First-principles data

(11-20)-oriented CuSi2P3 surface (#156), 7.5 Å thin film
functional: RPBE+D3
work function: 4.78 eV

(100)-oriented rutile SnO2 surface (#136), 7.2 Å thin film
functional: HSE06@PBE
remark: doubtful: the step to a band edge, which was taken from another method's bands, may not hold here
ionization potential (IP): 9.18 eV
measured: SnO2 (P42/mnm): ionisation energy 8.6 eV